Calculated properties

| Formula | Case | Functional | Remark | Result |
|---|---|---|---|---|
| clean (110) surface of tungsten | Cl atom (in Cl3W; bonded to W, and to 2 W of the surface) of reacted WCl5 (split into Cl3W (on W) and 2 × Cl (on W)), coverage 0.88 per nm² | r²SCAN+rVV10 | other products may be lower | bond length Cl-W 2.55 Å; shortest bond length Cl-W (to the surface) 2.53 Å; longest bond length Cl-W (to the surface) 2.62 Å; height above the adsorbate-free surface's top heavy atom 2.1 Å |
| bare Ru(0001) | Cl atom (in Cl3W; bonded to W) of the adsorbed product of the step WCl4* → WCl3* + Cl* (earlier: WCl5 dissociates at its bond to Cl), coverage 0.99 per nm² | r²SCAN+rVV10 | the product may have lower forms | bond length Cl-W 2.32 Å; height above the adsorbate-free surface's top heavy atom 3.8 Å |